Relaxed structures from a DFT study of Mg on Ga's site at the As core of the Frank partial of vacancy type in GaAs (F-43m)

They can include metastable forms and reference structures, such as a clean host or a free molecule. Learned potentials proposed many of the starting structures, and made any amorphous part.

The defect in the dipole's cell (As308Ga307Mg, net moment 1 μB), relaxed in r2SCAN:
616
Lattice="21.3215 -21.2769 -1.8854 20.0624 21.2769 1.9412 0 0 16.0337" pbc="T T T"
As 23.974 -11.881 0.047
Ga 26.296 -11.051 0.022
As 26.294 -8.591 0.03
Ga 28.54 -7.619 0.003
As 33.069 -7.454 0.029
Ga 7.86 -6.647 0.043
As 28.511 -5.21 0.02
Ga 24.01 -4.548 0.04
As 7.9 -4.181 0.032
Ga 30.554 -3.883 0.033
As 35.277 -3.734 0.049
Ga 10.265 -3.629 -0.037
Ga 3.345 -2.966 0.029
As 24.102 -2.113 0.038
Ga 29.541 -1.701 0.034
Ga 26.365 -1.227 0.021
As 3.484 -0.483 0.04
As 37.705 -0.355 0.048
As 19.101 -18.343 0.09
Ga 21.489 -17.581 0.092
As 21.586 -15.119 0.071
Ga 23.947 -14.345 0.057
Ga 16.947 -14.101 0.076
As 17.002 -11.635 0.069
Ga 19.348 -10.95 0.064
Ga 12.43 -10.405 0.077
As 19.38 -8.499 0.061
As 12.445 -7.95 0.088
Ga 21.703 -7.757 0.052
Ga 14.812 -7.39 0.06
Ga 35.271 -6.26 0.051
As 21.709 -5.311 0.052
As 14.844 -4.957 0.062
Ga 17.19 -4.328 0.066
Ga 37.634 -2.851 0.055
As 17.244 -1.908 0.087
Ga 19.559 -1.172 0.068
Ga 12.636 -0.622 0.104
Ga 14.951 2.154 0.217
Mg 10.783 3.856 0.458
As 12.596 1.72 0.898
Ga 9.538 7.52 1.724
As 7.397 6.143 1.923
As 14.097 7.688 1.935
As 9.549 10.001 1.855
Ga 11.682 11.333 1.906
Ga 27.484 -14.31 2.014
As 27.484 -11.804 2.03
Ga 29.695 -10.637 1.992
As 29.766 -8.169 2.022
Ga 25.155 -7.774 2.038
Ga 31.891 -6.784 2.036
As 25.152 -5.322 2.041
Ga 27.411 -4.391 2.025
As 31.887 -4.273 2.038
As 4.489 -3.85 2.034
Ga 6.874 -3.193 2.045
Ga 34.052 -2.934 2.046
As 27.726 -1.959 2.029
Ga 22.996 -1.252 2.047
As 7.134 -0.696 2.046
As 34.063 -0.305 2.04
Ga 4.79 0.301 2.026
Ga 31.872 0.992 2.03
As 22.99 1.176 2.044
Ga 25.297 1.951 2.032
As 4.943 2.801 2.021
Ga 7.353 3.55 1.998
As 32.155 3.475 2.021
Ga 34.539 4.031 2.023
As 25.302 4.358 2.022
As 18.527 4.53 2.036
Ga 27.647 4.925 2.019
Ga 20.82 5.304 2.021
As 34.652 6.518 2.012
As 27.727 7.358 2.005
As 20.849 7.742 1.995
Ga 30.105 7.862 2.007
Ga 23.163 8.477 1.997
Ga 16.342 8.593 1.974
As 30.125 10.319 1.999
As 23.187 10.92 1.983
As 16.312 11.034 1.953
Ga 25.527 11.599 1.989
Ga 18.615 11.868 1.966
As 25.558 14.045 1.977
As 18.635 14.323 1.955
Ga 20.973 15.101 1.966
As 21.037 17.56 1.958
As 22.667 -18.41 2.105
Ga 17.935 -17.49 2.093
As 25.129 -15.153 2.062
As 18.064 -15.011 2.08
Ga 20.427 -14.279 2.077
As 20.482 -11.815 2.067
As 13.548 -11.336 2.07
Ga 22.82 -11.049 2.054
Ga 15.9 -10.716 2.073
As 22.843 -8.59 2.052
As 15.923 -8.265 2.074
As 8.957 -7.571 2.054
Ga 18.27 -7.623 2.067
Ga 11.306 -6.967 2.063
As 18.294 -5.185 2.07
As 11.316 -4.483 2.066
Ga 20.609 -4.455 2.059
Ga 13.723 -4.112 2.064
As 20.688 -2.018 2.06
As 13.697 -1.711 2.069
Ga 16.079 -1.072 2.072
Ga 38.945 0.454 2.051
As 16.25 1.322 2.078
Ga 18.522 2.102 2.057
Ga 13.96 5.304 2.196
As 11.562 4.869 2.752
As 12.731 1.549 3.385
As 10.834 6.995 3.712
Ga 12.918 8.322 3.925
As 12.893 10.743 3.928
As 15.148 14.258 3.945
As 17.498 17.6 3.948
As 19.962 20.875 3.948
Ga 26.285 -11.052 4.039
As 26.288 -8.59 4.044
As 12.448 -7.937 4.043
Ga 28.52 -7.592 4.022
As 33.069 -7.456 4.045
As 28.5 -5.191 4.035
Ga 24.015 -4.551 4.049
Ga 30.552 -3.88 4.04
As 35.276 -3.733 4.05
Ga 3.344 -2.966 4.03
Ga 29.539 -1.699 4.017
Ga 26.367 -1.234 4.045
As 3.485 -0.483 4.006
Ga 1.151 0.394 3.998
As 30.532 0.498 4.038
Ga 35.355 0.517 4.036
As 26.397 1.147 4.046
Ga 21.86 2.018 4.046
Ga 15.056 2.127 4.016
As 35.615 3.048 4.032
Ga 3.733 3.647 3.999
As 28.736 4.116 4.042
As 21.914 4.452 4.032
Ga 31.123 4.478 4.037
Ga 24.222 5.191 4.04
As 31.213 6.936 4.017
Ga 33.576 7.48 4.019
As 24.276 7.62 4.001
As 17.449 7.784 3.993
Ga 26.615 8.273 3.988
Ga 19.743 8.588 4.002
As 26.643 10.707 3.986
As 19.75 11.034 3.977
Ga 29.017 11.247 4
Ga 15.136 11.784 3.955
Ga 22.075 11.793 3.984
As 22.114 14.248 3.973
Ga 24.466 14.958 3.983
Ga 17.465 15.132 3.957
Ga 19.866 18.398 3.957
As 19.101 -18.343 4.103
Ga 21.487 -17.583 4.108
As 21.586 -15.12 4.084
Ga 23.946 -14.345 4.071
Ga 16.946 -14.106 4.083
As 23.967 -11.881 4.061
As 17.003 -11.64 4.075
Ga 19.35 -10.951 4.072
Ga 12.438 -10.392 4.059
As 19.381 -8.5 4.069
Ga 21.706 -7.759 4.059
Ga 14.811 -7.367 4.082
Ga 7.859 -6.643 4.061
Ga 35.272 -6.259 4.058
As 21.712 -5.313 4.061
As 14.835 -4.927 4.09
Ga 17.186 -4.321 4.072
As 7.898 -4.173 4.068
Ga 37.633 -2.849 4.063
As 24.103 -2.116 4.053
As 17.241 -1.901 4.06
Ga 19.557 -1.165 4.052
Ga 12.693 -0.767 4.113
As 37.704 -0.353 4.053
Ga 8.238 0.109 4.147
As 19.559 1.266 4.086
As 8.559 2.607 4.051
As 15.197 4.514 4.099
Ga 17.454 5.353 4.056
Ga 10.265 -3.643 4.173
Ga 11.03 3.137 4.34
As 10.346 -1.221 4.808
Ga 28.611 1.826 4.8
Ga 9.539 7.374 5.809
As 9.586 9.907 5.839
As 7.35 6.148 5.902
As 14.002 7.519 5.945
Ga 11.682 11.327 5.93
As 27.491 -11.808 6.039
Ga 29.711 -10.656 5.967
As 29.771 -8.181 6.01
Ga 31.887 -6.774 6.041
Ga 27.412 -4.386 6.046
As 31.884 -4.262 6.047
As 4.465 -3.853 6.042
As 27.744 -1.956 6.046
As 34.123 -0.334 6.048
Ga 4.659 0.336 6.029
Ga 31.931 0.872 6.039
As 22.942 1.166 6.049
Ga 25.221 1.911 6.038
As 4.944 2.818 5.998
As 32.152 3.412 6.03
Ga 7.367 3.598 6.012
Ga 34.524 4.022 6.034
As 25.343 4.34 6.026
Ga 27.673 5.06 6.024
Ga 20.825 5.294 6.044
As 34.651 6.51 6.026
As 27.714 7.457 6.012
As 20.867 7.735 6
Ga 30.109 7.882 6.015
Ga 16.257 8.515 5.986
Ga 23.177 8.481 6.004
As 30.134 10.335 6.007
As 23.192 10.922 5.99
As 16.283 10.979 5.963
Ga 25.535 11.583 5.997
Ga 18.592 11.842 5.976
As 25.562 14.035 5.99
As 18.624 14.305 5.964
Ga 20.965 15.093 5.973
As 21.034 17.555 5.963
As 22.686 -18.407 6.114
Ga 17.93 -17.488 6.102
As 25.139 -15.151 6.078
As 18.062 -15.008 6.09
Ga 20.425 -14.276 6.087
Ga 27.497 -14.316 6.052
As 20.481 -11.812 6.077
As 13.538 -11.315 6.077
Ga 22.818 -11.046 6.067
Ga 15.898 -10.727 6.078
As 22.843 -8.587 6.064
As 15.923 -8.28 6.075
Ga 25.155 -7.771 6.052
As 8.975 -7.577 6.062
Ga 18.267 -7.625 6.073
Ga 11.358 -7.091 6.075
As 25.153 -5.319 6.054
As 18.288 -5.189 6.075
As 11.408 -4.662 6.081
Ga 20.603 -4.46 6.064
Ga 13.739 -3.999 6.093
Ga 6.831 -3.17 6.064
Ga 34.066 -2.947 6.055
As 20.656 -2.025 6.066
As 13.85 -1.55 6.123
Ga 22.97 -1.262 6.054
Ga 16.203 -1.03 6.083
As 6.918 -0.64 6.084
Ga 38.952 0.453 6.06
As 16.06 1.372 6.126
Ga 18.394 2.113 6.077
As 18.529 4.537 6.074
Ga 13.917 5.064 6.088
As 12.136 3.401 6.468
As 10.381 -1.183 7.336
Ga 28.611 1.828 7.273
As 10.697 6.889 7.844
Ga 12.838 8.208 7.935
As 12.874 10.669 7.934
Ga 28.54 -7.618 8.033
As 33.067 -7.451 8.048
As 28.511 -5.209 8.043
As 7.914 -4.172 8.046
Ga 10.276 -3.615 7.982
Ga 3.349 -2.958 8.046
Ga 26.362 -1.227 8.038
Ga 8.33 0.21 7.959
Ga 1.154 0.397 8.034
As 30.53 0.499 8.038
As 26.396 1.153 8.033
As 8.579 2.83 8.041
As 35.613 3.046 8.039
Ga 3.765 3.65 8.005
As 28.734 4.122 8.012
As 21.934 4.449 8.042
Ga 31.123 4.48 8.018
Ga 24.236 5.19 8.016
As 31.212 6.938 8.018
Ga 33.572 7.495 8.023
As 24.277 7.62 8.013
As 17.461 7.786 7.984
Ga 26.616 8.272 8.033
Ga 19.754 8.587 7.993
As 26.642 10.705 8.012
As 19.753 11.033 7.981
Ga 29.014 11.245 8.01
Ga 15.111 11.759 7.957
Ga 22.077 11.793 7.99
As 15.139 14.245 7.951
As 22.111 14.247 7.98
Ga 24.46 14.955 7.987
Ga 17.46 15.127 7.964
As 17.498 17.599 7.956
Ga 19.871 18.401 7.965
As 19.984 20.878 7.958
As 19.1 -18.342 8.107
Ga 21.487 -17.58 8.109
As 21.588 -15.117 8.091
Ga 23.949 -14.342 8.083
Ga 16.947 -14.099 8.093
As 23.973 -11.878 8.069
As 17.002 -11.633 8.086
Ga 26.296 -11.051 8.053
Ga 19.349 -10.947 8.081
Ga 12.431 -10.403 8.093
As 26.295 -8.591 8.053
As 19.379 -8.496 8.078
As 12.446 -7.947 8.104
Ga 21.702 -7.755 8.069
Ga 14.812 -7.383 8.073
Ga 7.866 -6.642 8.059
Ga 35.271 -6.26 8.067
As 21.707 -5.309 8.069
As 14.842 -4.948 8.073
Ga 24.009 -4.548 8.057
Ga 17.189 -4.324 8.082
Ga 30.553 -3.881 8.055
As 35.276 -3.734 8.066
Ga 37.633 -2.851 8.071
As 24.099 -2.112 8.056
As 17.239 -1.904 8.106
Ga 29.54 -1.699 8.054
Ga 19.556 -1.171 8.085
Ga 12.703 -0.582 8.098
As 3.49 -0.473 8.057
As 37.703 -0.355 8.065
Ga 35.355 0.515 8.061
As 19.567 1.259 8.053
Ga 21.866 2.015 8.056
Ga 10.702 4.399 8.142
As 15.144 4.522 8.119
Ga 17.413 5.358 8.081
Ga 14.973 2.121 8.233
As 12.615 1.754 8.865
Ga 9.481 7.568 9.825
As 14.104 7.663 9.936
As 9.534 10.028 9.896
Ga 11.684 11.337 9.928
Ga 29.7 -10.641 10.048
Ga 27.408 -4.387 10.044
As 4.501 -3.838 10.047
Ga 6.889 -3.171 10.047
As 27.724 -1.956 10.047
As 7.167 -0.658 10.033
Ga 4.806 0.314 10.035
Ga 31.871 0.993 10.046
Ga 25.295 1.952 10.049
As 4.964 2.814 10.026
As 32.155 3.476 10.038
Ga 7.371 3.603 10.035
Ga 34.539 4.032 10.04
As 25.303 4.359 10.043
Ga 27.648 4.925 10.038
Ga 20.841 5.305 10.043
As 7.367 6.179 9.96
As 34.653 6.519 10.029
As 27.728 7.358 10.022
As 20.858 7.744 10.008
Ga 30.106 7.862 10.024
Ga 23.17 8.481 10.013
Ga 16.348 8.591 9.979
As 30.127 10.318 10.015
As 23.193 10.924 9.998
As 16.311 11.031 9.966
Ga 25.531 11.604 10.005
Ga 18.616 11.868 9.981
As 25.564 14.051 9.994
As 18.636 14.324 9.971
Ga 20.976 15.104 9.982
As 21.04 17.563 9.975
As 22.671 -18.41 10.116
Ga 17.934 -17.49 10.11
As 25.133 -15.154 10.09
As 18.063 -15.01 10.097
Ga 20.426 -14.278 10.095
Ga 27.487 -14.31 10.076
As 20.481 -11.814 10.085
As 27.485 -11.804 10.064
As 13.548 -11.335 10.086
Ga 22.818 -11.048 10.075
Ga 15.899 -10.712 10.089
As 22.842 -8.589 10.071
As 15.921 -8.26 10.089
As 29.766 -8.172 10.053
Ga 25.153 -7.773 10.058
As 8.96 -7.572 10.069
Ga 18.268 -7.619 10.084
Ga 11.307 -6.964 10.079
Ga 31.892 -6.786 10.059
As 25.151 -5.32 10.059
As 18.29 -5.181 10.088
As 11.321 -4.479 10.084
Ga 20.606 -4.453 10.076
As 31.888 -4.275 10.057
Ga 13.729 -4.106 10.081
Ga 34.052 -2.935 10.064
As 20.682 -2.016 10.08
As 13.695 -1.709 10.091
Ga 22.992 -1.251 10.065
Ga 16.076 -1.073 10.101
As 34.062 -0.306 10.057
Ga 38.944 0.455 10.066
As 22.987 1.177 10.063
As 16.26 1.318 10.117
Ga 18.527 2.096 10.08
As 18.556 4.526 10.06
Ga 14.01 5.271 10.126
As 11.586 4.755 10.494
As 12.765 1.484 11.426
As 10.863 6.866 11.69
Ga 12.903 8.283 11.915
As 12.891 10.717 11.937
Ga 28.516 -7.586 12.043
Ga 3.346 -2.965 12.042
Ga 29.54 -1.699 12.034
As 3.485 -0.482 12.009
Ga 1.151 0.395 12.008
As 35.614 3.048 12.048
Ga 3.739 3.646 12.011
As 31.213 6.936 12.034
Ga 33.576 7.481 12.036
As 24.275 7.621 12.019
As 17.455 7.79 12.001
Ga 26.615 8.274 12.005
Ga 19.749 8.591 12.012
As 26.644 10.707 12.003
As 19.755 11.038 11.991
Ga 29.018 11.246 12.015
Ga 15.13 11.776 11.967
Ga 22.08 11.798 11.999
As 15.146 14.253 11.959
As 22.12 14.254 11.989
Ga 24.473 14.966 11.999
Ga 17.464 15.131 11.972
As 17.497 17.599 11.964
Ga 19.865 18.398 11.973
As 19.959 20.875 11.962
As 19.103 -18.344 12.118
Ga 21.49 -17.585 12.123
As 21.585 -15.122 12.102
Ga 23.945 -14.349 12.094
Ga 16.945 -14.105 12.099
As 23.966 -11.883 12.081
As 17.001 -11.639 12.091
Ga 26.283 -11.051 12.065
Ga 19.348 -10.95 12.089
Ga 12.437 -10.392 12.075
As 26.285 -8.589 12.063
As 19.379 -8.499 12.085
As 12.447 -7.938 12.06
Ga 21.703 -7.757 12.076
As 33.075 -7.47 12.058
Ga 14.81 -7.366 12.101
Ga 7.856 -6.648 12.072
Ga 35.273 -6.263 12.074
As 21.71 -5.312 12.077
As 28.498 -5.187 12.053
As 14.832 -4.926 12.111
Ga 24.012 -4.549 12.066
Ga 17.184 -4.321 12.095
As 7.895 -4.179 12.072
Ga 30.552 -3.88 12.057
As 35.277 -3.736 12.065
Ga 37.633 -2.85 12.079
As 24.102 -2.115 12.07
As 17.235 -1.9 12.09
Ga 19.552 -1.165 12.076
Ga 26.366 -1.231 12.062
As 37.704 -0.353 12.069
As 30.533 0.498 12.055
Ga 35.355 0.516 12.053
As 26.397 1.149 12.063
As 19.558 1.266 12.113
Ga 21.86 2.019 12.069
Ga 15.048 2.124 12.053
As 8.556 2.596 12.053
As 28.737 4.116 12.061
As 15.193 4.516 12.085
As 21.914 4.453 12.061
Ga 31.124 4.478 12.055
Ga 24.222 5.191 12.063
Ga 17.452 5.358 12.056
Ga 10.26 -3.652 12.191
Ga 12.691 -0.797 12.166
Ga 8.237 0.098 12.16
Ga 11.036 3.075 12.158
As 10.336 -1.235 12.837
Ga 28.612 1.826 12.817
As 7.392 6.114 13.937
Ga 9.639 7.277 13.887
As 9.617 9.847 13.858
Ga 11.684 11.307 13.943
Ga 29.726 -10.673 13.967
As 29.775 -8.193 14.018
Ga 4.644 0.324 14.039
As 4.939 2.805 14.004
As 32.153 3.411 14.047
Ga 7.369 3.556 14.043
As 25.344 4.34 14.047
Ga 27.673 5.06 14.042
Ga 13.963 5.18 14.049
As 34.65 6.51 14.042
As 27.713 7.457 14.029
As 14.036 7.604 13.956
As 20.859 7.735 14.018
Ga 30.108 7.882 14.032
Ga 23.171 8.479 14.021
Ga 16.287 8.553 13.995
As 30.133 10.335 14.024
As 23.189 10.919 14.006
As 16.296 11.005 13.977
Ga 25.532 11.58 14.013
Ga 18.603 11.855 13.991
As 25.559 14.032 14.006
As 18.629 14.314 13.98
Ga 20.97 15.097 13.988
As 21.037 17.558 13.977
As 22.687 -18.41 14.13
Ga 17.932 -17.489 14.118
As 25.148 -15.159 14.092
As 18.06 -15.009 14.106
Ga 20.422 -14.278 14.102
Ga 27.516 -14.335 14.065
As 20.478 -11.814 14.093
As 27.5 -11.82 14.051
As 13.537 -11.315 14.094
Ga 22.815 -11.047 14.083
Ga 15.897 -10.728 14.095
As 22.841 -8.588 14.08
As 15.922 -8.282 14.092
Ga 25.151 -7.768 14.067
As 8.97 -7.579 14.077
Ga 18.267 -7.627 14.091
Ga 11.355 -7.098 14.092
Ga 31.89 -6.783 14.052
As 25.152 -5.316 14.07
As 18.288 -5.192 14.093
As 11.404 -4.671 14.099
Ga 20.603 -4.461 14.082
Ga 27.409 -4.381 14.062
As 31.887 -4.269 14.061
Ga 13.737 -4.012 14.121
As 4.452 -3.867 14.055
Ga 6.816 -3.2 14.068
Ga 34.067 -2.95 14.07
As 20.658 -2.026 14.084
As 27.744 -1.953 14.061
Ga 22.971 -1.262 14.072
Ga 16.188 -1.027 14.113
As 6.886 -0.686 14.067
As 34.123 -0.336 14.065
Ga 38.954 0.452 14.075
Ga 31.932 0.871 14.056
As 22.944 1.165 14.068
Ga 25.223 1.911 14.057
Ga 18.387 2.117 14.102
Ga 34.525 4.022 14.051
As 18.495 4.543 14.097
Ga 20.802 5.294 14.065
As 13.837 -1.564 14.175
As 16.049 1.379 14.161
As 11.87 3.974 14.207
Ga 28.613 1.827 15.29
As 10.326 -1.201 15.364
As 10.871 6.718 15.878
Ga 8.212 0.142 15.981
As 8.477 2.636 16.05
Ga 3.769 3.64 16.019
As 28.736 4.122 16.029
Ga 31.124 4.479 16.035
Ga 24.227 5.19 16.032
As 31.212 6.938 16.035
Ga 33.572 7.495 16.04
As 24.272 7.619 16.031
As 17.447 7.786 16.005
Ga 12.824 8.223 15.955
Ga 19.742 8.581 16.013
As 12.887 10.68 15.951
As 26.639 10.702 16.029
As 19.748 11.029 15.999
Ga 29.01 11.243 16.027
Ga 15.118 11.767 15.976
Ga 22.071 11.786 16.008
As 22.104 14.239 15.997
As 15.144 14.25 15.968
Ga 24.451 14.944 16.003
Ga 17.463 15.131 15.981
As 17.5 17.601 15.972
Ga 19.873 18.402 15.981
As 19.987 20.879 15.971
Ga 1.152 0.395 16.05
As 30.531 0.498 16.055
Ga 35.356 0.514 16.078
As 26.399 1.152 16.051
As 19.567 1.259 16.07
Ga 21.866 2.015 16.073
As 35.614 3.045 16.055
As 21.923 4.449 16.057
Ga 17.347 5.355 16.099
Ga 26.612 8.27 16.05
As 15.043 4.555 16.153
